Computed values

SiBr4 on the Si-terminated C49-TiSi2(021) surface (a < c < b) by optB88-vdW//rev-vdW-DF2 (remark: the same calculation in rev-vdW-DF2 missed its lab check on binding energies) -> harmonic Gibbs free energy of adsorption at 10 Pa and 200 °C 0.71 eV, harmonic Gibbs free energy of adsorption at 10 Pa and 300 °C 0.96 eV, harmonic Gibbs free energy of adsorption at 10 Pa and 400 °C 1.21 eV
gas-phase EI fragmentation GaOF + e⁻ → [GaO]⁺ + F + 2e⁻ by ωB97M-V//ωB97X-D3(BJ) (remark: not checked against measurements; unsure, as CCSD(T) disagrees) -> minimum energy thermochemically required for the reaction at 0 K 14.38 eV
zinc-blende CdS [F-43m], interstitial Na by HSE06 hybrid DFT (remark: a lower state may be missing; this method missed its lab check) -> highest stable charge state 1 e, lowest stable defect charge state 0.00 e
reaction Mo((CH3)3CN)2(N(CH3)2)2* → Mo((CH3)3CN)2(N(CH3)2)* + N(CH3)2* on Mo(110) precovered with 3.4 N(CH3)2 per nm², 1.75 nm² cell by harmonic transition-state theory on r2SCAN+rVV10//rev-vdW-DF2 (remark: the same calculation in rev-vdW-DF2 missed its lab check on clean surfaces' barriers; may be too fast, as any rise to the separated fragments isn't counted) -> log10 k_fwd (s⁻¹) at 200 °C 3.4, log10 k_fwd (s⁻¹) at 300 °C 3.9, log10 k_fwd (s⁻¹) at 400 °C 4.2, log10 of the reactive uptake coefficient at 300 °C, excluding site blocking by the layer -9.7
SiO2 layer on the (001) surface of silicon, O atom (bonded to 2 Si at 1.61 to 1.62 Å with an angle of 139°; 5.7 Å into the amorphous SiO2 from the interface) in a stack by r2SCAN ΔSCF on HSE06 geometries (remark: atoms' shifts narrowly missed their lab check; one small model of the interface) -> core-level shift (CLS) of O 1s from its mean binding energy at interior sites of the amorphous SiO2 -0.03 eV
gaseous XeF⁺, cation of: xenon monofluoride by ωB97M-V//ωB97X-D3(BJ) -> ground-state 2S + 1 value 1
HfO2 [P2_1/c, no. 14], baddeleyite structure, axes a < b < c, β = 100°, in compression along [100], other stresses relaxed by r2SCAN meta-GGA -> lowest normal-mode frequency of a small supercell at 10% compression strain (center-of-mass translations omitted, negative for an unstable mode) 2.20 THz
amorphous In-Zn-O with In:Zn = 2:1, Zn atom (bonded to 5 O; 2.64 Å from the defect) at interstitial H (charge +1; as a hydroxyl; nearest metals Zn at 2.3 Å, In at 2.6 Å, In at 2.6 Å, Zn at 2.6 Å and In at 2.9 Å) by r2SCAN meta-GGA (remark: not checked against measurements; a learned potential made the glass; without the cell's charged background, about 0.2 eV higher per unit of positive charge; with the core hole its sign may differ) -> Zn 1s binding energy shift in the initial-state approximation, relative to the Zn mean in the pristine film -0.04 eV, initial-state contribution to the Zn 1s binding energy shift, referenced to the same atom with no defect present 0.15 eV
ZB ZnO containing 8.33% calcium (cation basis), stress-free, one quasi-random Zn44Ca4O48 cell by DFT-LDA (remark: not checked against measurements) -> E − E_wz 19.1 meV per formula unit
NH2 adsorbed on Si-terminated t-MoSi2(112) by r2SCAN+rVV10//rev-vdW-DF2 (remark: the same calculation in rev-vdW-DF2 missed its lab check) -> energy of formation from NH3(g) and H2(g) -1.10 eV
gaseous PMe2(NCO)⁻, doublet, in loosely held pieces, anion of: (isocyanato)dimethylphosphine by ωB97X-D3(BJ) (remark: the ion is at best metastable) -> shortest P–C interatomic distance 1.832 Å, P-N internuclear distance 4.357 Å
amorphous InGaZnO_x (In/Ga/Zn molar ratio 1/4/1), O atom (bonded to 3 Ga and 1 Zn; 3.21 Å from the defect) at an O vacancy holding two H (charge +2; as one H on metal and a hydroxyl; the missing O was bonded to 1 In and 2 Ga; nearest metals Ga at 1.6 Å, Ga at 2.0 Å, In at 2.6 Å, Ga at 3.2 Å and Ga at 3.3 Å) by HSE06 on r2SCAN geometries (remark: such values missed their lab check; a learned potential made the glass) -> ¹⁷O C_Q 0.71 MHz
InGaZnO4 in a low-density amorphous state at 4.75 g/cm³, In atom (with a share of the trapped electrons; neighbours O at 2.20 and 2.35 Å; nearest metal Zn at 3.32 Å; 3.19 Å from the defect) at interstitial H (charge -1; as a hydroxyl; nearest metals Ga at 2.5 Å, Zn at 2.5 Å, Ga at 2.9 Å, Zn at 2.9 Å and Zn at 3.2 Å) by r2SCAN meta-GGA (remark: a learned potential made the glass; metals trap two of the electrons, and in HSE06 such forms are almost never as stable as charge +1; includes a lasting rearrangement of the glass) -> number of s electrons gained within the atom's sphere on introducing the defect 0.44
gaseous Ta(CF3)F4 by PBE0-D3(BJ) -> dipole moment μ 1.01 D, E_HOMO -9.53 eV, calculated E_gap (HOMO-LUMO) 6.84 eV, ZPE 58.9 kJ/mol, standard absolute molar entropy, 298 K 431 J/(mol K), harmonic IR peak position of the most intense band 677 cm⁻¹
reaction Cu(CF3C(O)CC(CF3)O)(hfac)* → Cu(hfac)* + CF3C(O)CC(CF3)O* on Cu(111), hfac: hexafluoroacetylacetonate by harmonic transition-state theory on RPBE//rev-vdW-DF2 (remark: the saddle has no imaginary mode on a rigid slab) -> log10 k_fwd (s⁻¹) at 200 °C 13.0, log10 k_fwd (s⁻¹) at 300 °C 13.1, log10 k_fwd (s⁻¹) at 400 °C 13.1, base-10 logarithm of the per-site reverse rate constant in s⁻¹ at 300 °C and unit coverages 8.9
amorphous In-Ga-O with In:Ga = 1:2, In atom (neighbours O at 2.07, 2.09, 2.11, 2.18 and 2.44 Å; nearest metal Ga at 3.12 Å; 2.35 Å from the defect) at an O vacancy (charge +1; the missing O was bonded to 2 In and 1 Ga; nearest metals Ga at 1.7 Å, In at 2.0 Å, In at 2.3 Å, Ga at 3.4 Å and Ga at 3.4 Å) by LAK on r2SCAN geometries (remark: a learned potential made the glass; this form is never the stable one in HSE06) -> site-projected s spin magnetisation (PAW sphere) 0.002 electrons, atomic p spin population (PAW sphere) 0.000 electrons, spin-up minus spin-down d occupation in the atom's PAW sphere 0.003 electrons
isolated neutral I–Ir diatomic system, lowest electronic state found, classical scattering by the repulsive part of the potential, by centre-of-mass energy by scalar-relativistic r2SCAN (remark: not checked against measurements) -> momentum-transfer cross section at 100 eV 5.71 Å², momentum-transfer cross section at 300 eV 3.81 Å², momentum-transfer cross section at 1000 eV 2.21 Å², momentum-transfer cross section at 3000 eV 1.24 Å²
Ni(cyclo[C(CHCH3)CHCHCHCH]) adsorbed on Al/Ni-terminated NiAl(110) by rev-vdW-DF2 -> Bader charge on the adsorbate (net) -1.18 e, adsorption-induced work function change at a coverage of one adsorbate per 0.94 nm² -0.53 eV, highest harmonic vibrational frequency of the adsorbate 3147 cm⁻¹
alpha-cristobalite SiO2(101) with a surface Cl concentration of 4.9 atoms nm⁻², reaction Cl* + aniline → NHPh* + HCl, 1.63 nm² cell by rev-vdW-DF2//r2SCAN+rVV10 (remark: r2SCAN+rVV10 missed its lab check on barriers) -> activation barrier relative to the adsorbed state 1.10 eV, apparent barrier (transition state vs. separated reactants) 0.72 eV
reaction Ru(Me-amd)2(CO)2* + H* → Ru(Me-amd)(CO)2* + HMe-amd* on Ru(0001), HMe-amd: N,N'-dimethylacetamidine, Me-amd: N,N'-dimethylacetamidinate by rev-vdW-DF2 (remark: the saddle is only one stage's, and another may be higher; DFT didn't follow the whole path) -> d(Ru–N) at the transition state for the bond being cleaved 2.22 Å, nitrogen-hydrogen distance in the activated complex (bond being formed) 1.54 Å, imaginary frequency of the transition state (magnitude, rigid slab) 965 cm⁻¹, q_ads(TS), net Bader charge -1.01 e, ΔZPE‡ (forward) -0.11 eV
step MoOCl4* + H* → MoOCl3* + HCl* on Mo5Si3(110) with Si termination by harmonic transition-state theory on rev-vdW-DF2 (remark: this method missed its lab check on barriers) -> log10 of the forward rate constant in s⁻¹ at 200 °C, per site at unit coverages -7.6, log10 of the forward rate constant in s⁻¹ at 300 °C, per site at unit coverages -3.8, log10 of the forward rate constant in s⁻¹ at 400 °C, per site at unit coverages -1.1
the reactant complex of the gas-phase reaction HfCpCl3 + C6H5OH → Hf(OC6H5)Cl3 + CpH, singlet; second reactant: a molecular model of a phenolic hydroxyl; surface modeled: an oxidised carbon mask, or a resist by PW6B95-D3(BJ)//ωB97X-D3(BJ) (remark: not checked against measurements) -> ΔH_298 with respect to the isolated reactants -35.6 kJ/mol
Zn- and Mo-codoped o-ZrO2 (Pca2₁), Zn at 3.12% and Mo at 3.12% of the cation sublattice, stress-free, one quasi-random Zr30ZnMoO64 cell by DFT-LDA (remark: not checked against measurements) -> Hill bulk modulus, B_H 212 GPa, VRH shear modulus 102 GPa
WO3 [P2_1/c, no. 14], copper interstitial (Cu_i) by r2SCAN with HSE06 band edges (remark: a lower state may be missing; less sure for a partly filled d or f shell; the host's gap is unsure) -> triple donor level (3+/2+) above E_v 1.64 eV, triple donor level (3+/2+) below E_c 1.47 eV, double donor level (2+/+) above E_v 1.96 eV, double donor level (2+/+) below E_c 1.15 eV
clean Ge(001)-2×1 with −1.5% in-plane biaxial strain, reaction AsH3(g) → AsH2* + H* (dissociative adsorption) at the two atoms of one dimer (bare Ge and bare Ge), 2.48 nm² cell by r2SCAN+rVV10 (remark: not checked against measurements) -> pre-reaction adsorption energy, negative when bound -0.82 eV, energy of the product relative to the separated reactants -1.75 eV
wurtzite GaN with Sc on 41.7% of the cation sites, (0001) film at +3% biaxial strain, one quasi-random Ga28Sc20N48 cell by r2SCAN meta-GGA (remark: not checked against measurements) -> ε_⊥(0) relative to c at fixed strain 11.73, static dielectric tensor component ε_33 at fixed strain 17.33
CoSi [P2_13, no. 198], germanium-for-cobalt substitution (Ge_Co) by RPBE (remark: not checked against measurements; may not be converged with the cell's size) -> ΔE_f relative to the most stable Ge site (Co-rich limit set by E_f = 0 for a native defect) 4.67 eV, ΔE_f relative to the most stable Ge site (Si-rich limit set by E_f = 0 for a native defect) 1.22 eV, relative formation energy of Ge (most stable site = 0) at chemical potentials midway between the two limits 2.94 eV
amorphous InGaZnO_x (In/Ga/Zn molar ratio 1/3/2), O atom (bonded to 2 In and 2 Ga at 1.91 to 2.55 Å), defect-free, quenched sample 3 by r2SCAN with semicore states (remark: such values missed their lab check; a learned potential made the glass) -> ¹⁷O C_Q 3.89 MHz
amorphous In-Ga-Zn oxide (In:Ga:Zn = 4:2:3), In atom (bonded to 6 O at 2.06 to 2.57 Å), defect-free, quenched sample 5 by LAK on r2SCAN geometries (remark: such values missed their lab check, which had only other elements; a learned potential made the glass) -> ¹¹⁵In quadrupole coupling C_Q (eQV_zz/h) -189 MHz
HfCo2Si2 [I4/mmm] by r2SCAN meta-GGA -> a 3.699 Å, cell length c 9.548 Å
the gas-phase dissociative electron attachment e⁻ + AlH2(NMe2) → AlH2 + NMe2⁻ by r2SCAN-D4//ωB97X-D3(BJ) (remark: not checked against measurements) -> minimum energy thermochemically required for the reaction at 0 K 3.37 eV
isolated neutral Ne–Ag diatomic system, lowest electronic state found, relative to the separate atoms by scalar-relativistic Hartree-Fock (remark: not checked against measurements) -> interaction energy at a separation of 0.5 Å 933.5 eV, interaction energy at a separation of 0.6 Å 521.7 eV, interaction energy at a separation of 0.7 Å 310.7 eV, interaction energy at a separation of 0.8 Å 192.8 eV, interaction energy at a separation of 0.9 Å 123.2 eV, interaction energy at a separation of 1 Å 80.29 eV